DFT results

At the DFT (LDA) level, WCaO<sub>4</sub> (I4<sub>1</sub>/a) shows a calculated smallest direct gap of 4.005 eV.
At the M06-SX level, AlRb<sub>3</sub>F<sub>6</sub> (I4/m) shows a calculated smallest direct gap of 8.943 eV.
According to hybrid DFT (HSE06), Ag<sub>2</sub>SiS<sub>2</sub>Se (Imm2) has a calculated smallest direct gap of 1.409 eV.
According to HSE06+D3(BJ), C7H8Se (P21) (at 1 GPa) has a calculated smallest direct gap of 4.064 eV.